Computed values

low quartz (silicon dioxide), substitutional P on the Si site adjacent to substitutional P on the Si site, net spin 1 μB at charge -1 and 0 μB at charge -2, in a metastable form at charge -1 by HISS (remark: one charge is never the lowest (negative U); this method missed its lab check) → transition level above valence band (-1/-2) 6.38 eV, transition level below conduction band (-1/-2) 2.59 eV
4H-carborundum, interstitial H adjacent to a C self-interstitial, net spin 1 μB at charge 0 and 0 μB at charge -1, in a metastable form at charge -1 by HSE → transition level above valence band (0/-1) 2.70 eV, transition level below conduction band (0/-1) 0.44 eV
m-hafnium dioxide, O monovacancy adjacent to substitutional C on the O site, on the O site with 4 Hf neighbours at a mean 2.20 Å and the O site with 3 Hf neighbours at a mean 2.08 Å, net spin 1 μB at charge -1 and 0 μB at charge -2, in a metastable form at charge -2 by HSE → transition level above valence band (-1/-2) 4.97 eV, transition level below conduction band (-1/-2) 0.75 eV
elemental silicon-I, B at a substitutional site adjacent to Au at a substitutional site, in its lowest form at each charge by r²SCAN (remark: the spin is unsure; the pair may not be bound) → transition level above valence band (0/-1) 0.44 eV, pressure coefficient of the transition level's height above the valence band (0/-1) 11 meV/GPa, pressure coefficient of the transition level's depth below the conduction band (0/-1) -28 meV/GPa
an adatom of F on free-standing monolayer GeSe (puckered) by dielectric-dependent range-separated hybrid r²SCAN (remark: such values missed their lab check) → transition level above valence band (+1/-1) 1.04 eV, transition level below conduction band (+1/-1) 1.62 eV, transition level relative to the vacuum level (+1/-1) -4.48 eV
zincblende gallium(III) arsenide in No. 216, substitutional C on the As site adjacent to As on the Ga site, in its lowest form at each charge by r²SCAN → transition level above valence band (0/-1) 0.75 eV, pressure coefficient of the transition level's height above the valence band (0/-1) 25 meV/GPa, pressure coefficient of the transition level's depth below the conduction band (0/-1) 86 meV/GPa
monoclinic gallia, substitutional Co on the Ga site, on the Ga site with 6 O neighbours at a mean 2.00 Å, net spin 1 μB at charge +1 and 0 μB at charge 0 by HISS (remark: the spin is unsure; this method missed its lab check) → transition level above valence band (+1/0) 1.14 eV, transition level below conduction band (+1/0) 4.25 eV
HfZrO4 in Pc, Ta on Hf's site next to interstitial H, net spin 1 μB at charge -1 and 0 μB at charge -2, in a metastable form at charge -2 by DD-r²SCAN → transition level above valence band (-1/-2) 5.63 eV, transition level below conduction band (-1/-2) 0.70 eV
diamond (carbon), Be at a substitutional site adjacent to Al at a substitutional site, in its lowest form at each charge by r²SCAN → transition level above valence band (+1/0) 0.17 eV, pressure coefficient of the transition level's height above the valence band (+1/0) 1 meV/GPa, pressure coefficient of the transition level's depth below the conduction band (+1/0) 4 meV/GPa
w-aluminium nitride, substitutional Hf on the Al site, net spin 1 μB at charge 0 and 2 μB at charge -1 by r²SCAN (remark: the spin is unsure; this method missed its lab check) → transition level above valence band (0/-1) 4.88 eV, transition level below conduction band (0/-1) 0.02 eV
ferroelectric LN, substitutional Ir on the Li site by DD-RSH-CAM (remark: spin-orbit coupling matters here, and is left out; less sure for a partly filled d or f shell; an unsure finite-size correction; the carriers may be the host's own; a charge may not be stable) → transition level above valence band (+6/+5) 0.89 eV, transition level below conduction band (+6/+5) 5.31 eV
InGaZnO4 (indium gallium zinc oxide) in No. 10, Ga monovacancy adjacent to substitutional Al on the Ga site, with its cations ordered, net spin 0 μB at charge -1 and 1 μB at charge -2, in a metastable form at charge -1 by HSE (remark: one charge is never the lowest (negative U); a lower electronic state was found) → transition level above valence band (-1/-2) 0.15 eV, transition level below conduction band (-1/-2) 2.87 eV
rhombohedral lanthanum aluminum oxide, substitutional Sb on the Al site, net spin 1 μB at charge +1 and 0 μB at charge 0 by DD-r²SCAN (remark: one charge is never the lowest (negative U)) → transition level above valence band (+1/0) 4.41 eV, transition level below conduction band (+1/0) 1.84 eV
La_Mo in free-standing monolayer 2H-MoSe2 by HSE (remark: such values missed their lab check) → transition level above valence band (-1/-2) 1.74 eV, transition level below conduction band (-1/-2) 0.23 eV, transition level relative to the vacuum level (-1/-2) -3.98 eV
interstitially incorporated Ni in amorphous Zn2SiO4, mean over cells' lowest sites by PBEsol on r²SCAN geometries (remark: not checked against measurements; a learned potential made the glass) → transition level above valence band (+3/+2) 0.36 eV, transition level above valence band (+2/+1) 1.39 eV
ordered Ga0.25Al0.75P in No. 215, substitutional Ca on the Al site, an ordered alloy by DD-RSH-CAM (remark: not converged with the cell's size; a lower state may be missing; this method missed its lab check) → transition level above valence band (0/-1) 0.55 eV, transition level below conduction band (0/-1) 1.91 eV